formula & space group & theory & incompressibility [GPa] \\
\hline
La$_{3}$Ru$_{2}$Sn$_{3}$ & No. 12 & DFT-r2SCAN & 69 \\